{"compound": "methylated amorphous SiO2 as a model for SiOCH, with 2.8 Si–CH3 nm⁻² and 1.4 OH nm⁻²", "system": "reaction OH* + BuSH → SBu* + H2O (BuSH = butanethiol), 1.45 nm² cell, gas at 10 Pa", "method": "transition-state theory on ωB97M-V//r²SCAN+rVV10", "remark": "r2SCAN+rVV10 missed its lab check on sticking probabilities; one patch of a glass that a learned potential made; the slab may have a lower form; with estimated vibrations", "log10(r_net / s⁻¹) per site at 150 °C, competing reactions neglected": -14.2, "log10(r_net / s⁻¹) per site at 250 °C, competing reactions neglected": -11.8, "log10(r_net / s⁻¹) per site at 350 °C, competing reactions neglected": -10.1, "log10(r_net / s⁻¹) per site at 450 °C, competing reactions neglected": -8.8}